A Si atom (in SiH3; bonded to 3 H, and to O of the surface) of reacted SiH3Cl (split into SiH3 (on O) and Cl (on Zr)) on clean m-ZrO2(-111) (adsorbate coverage of 0.75 per nm²) was studied in r2SCAN ΔSCF on r2SCAN+rVV10 geometries (remark: not checked against measurements; other products may be lower), where its Si 2p3/2 BE shift from the gas-phase SiH3Cl value for Si with bonds to 3 H and Cl equals -1.68 eV, its ground-state (initial-state) contribution to the Si 2p3/2 CLS relative to Si bonded to 3 H and Cl in gas-phase SiH3Cl equals -0.32 eV and its ΔE_FS(Si 2p3/2) vs. Si(3 H, Cl) in SiH3Cl(g) equals -1.36 eV.